Calculated properties

compound & system & functional & remark & thermochemical threshold energy at 0 K [eV] \\
\hline
gas-phase EI fragmentation pathway Ni(CO)2(PH3) + e⁻ → [Ni(CO)2]⁺ + PH3 + 2e⁻ & - & ωB97M-V//ωB97X-D3(BJ) & not checked against measurements; unsure, as CCSD(T) disagrees; the double hybrid and the other functionals disagree & 8.30 \\
the gas-phase dissociative ionization e⁻ + isoprene → CH2CHC(CH2)2⁺ (rearranged) + H + 2 e⁻ & parent molecule: 2-methyl-1,3-butadiene & r2SCAN-D4//ωB97X-D3(BJ) & - & 11.59 \\
gas-phase EI fragmentation pathway Ru(C2H4)(CO)2 + e⁻ → [Ru(C2H4)(CO)]⁺ + CO + 2e⁻ & - & CCSD(T)//ωB97X-D3(BJ) & not checked against measurements & 8.92 \\
fragmentation of gaseous RuF2(OH) into RuF2 and OH⁻ upon electron capture & - & r2SCAN-D4//ωB97X-D3(BJ) & not checked against measurements & 1.06 \\
gas-phase dissociative ionization e⁻ + SiHMeCl → SiHCl⁺ + CH3 + 2 e⁻ & - & B2GP-PLYP-D3(BJ)//ωB97X-D3(BJ) & not checked against measurements & 11.48 \\
gas-phase dissociative electron attachment e⁻ + Me2CO → CH3C(O)CH2⁻ + H & parent molecule: acetone & ωB97M-V//ωB97X-D3(BJ) & not checked against measurements & 2.40 \\
gas-phase dissociative ionization e⁻ + Et2S → CH3CH2SCH2⁺ + CH3 + 2 e⁻ & parent molecule: diethyl sulfide & r2SCAN-D4//ωB97X-D3(BJ) & not checked against measurements & 10.03 \\
the gas-phase dissociative ionization e⁻ + SnMeCl3 → SnMeCl2 + Cl⁺ + 2 e⁻ & - & r2SCAN-D4//ωB97X-D3(BJ) & not checked against measurements & 16.73 \\
electron-impact ion-pair formation from gas-phase HfF3 giving HfF2⁺ and F⁻ & - & r2SCAN-D4//ωB97X-D3(BJ) & not checked against measurements & 11.15 \\
the gas-phase dissociative electron attachment e⁻ + Si(O)MeF → Si(O)Me⁻ + F & - & PBE0-D3(BJ)//ωB97X-D3(BJ) & not checked against measurements & 4.46 \\
gas-phase dissociative ionization e⁻ + Te(OMe) → Te⁺ + OCH3 + 2 e⁻ & - & PBE0-D3(BJ)//ωB97X-D3(BJ) & not checked against measurements & 11.02 \\
gas-phase dissociative electron attachment e⁻ + InH2(OiPr) → InH(OiPr) + H⁻ & - & ωB97M-V//ωB97X-D3(BJ) & not checked against measurements & 2.20 \\